Simulation summary

Crystal; Space group; Case; Functional; Remark; Result
C4H2N4S4; C2/c; at 6 GPa; HSE06+D3; -; calculated bandgap energy 4.1 eV
ordered Ba₀.₂₅Sr₀.₇₅AuPb; #12; -; DFT-PBEsol; -; calculated bandgap energy 0.0 eV
SrLa₂S₂F₄; #139; -; DFT-PBEsol; -; Debye temperature (elastic) 380.7 K
BaLuP₂O₈; #164; -; DFT-HSE06; -; average DOS within approximately ±0.4 eV of the Fermi level 0.662 states/eV per atom
Sc₂Ru₆B; #225; -; vdW-DF2; doubtful: it includes the strain energy of another functional's geometry; E_form -0.3 eV per atom
layered perovskite Sr₂RuO₄; -; under 15 GPa; DFT-PBEsol; -; calculated bandgap energy 0.0 eV
CuP₂VS₆; #13; -; r2SCAN+D3(BJ); not the ground state; calculated bandgap energy 0.0 eV
Sr₂CaCoS₆; #14; using the Sr₂CaIrS₆ cell parameters; DFT-PBEsol; -; "average DOS within approximately ±0.4 eV of the Fermi level 0.738 states/eV per atom; spin polarization near the Fermi level -28.57 %; shear modulus (VRH average) 19.21 GPa; E_VRH 50.66 GPa; largest local magnetic moment (spin contribution) 0.510 Bohr magnetons; Voigt-Reuss-Hill Poisson ratio ν_VRH 0.319"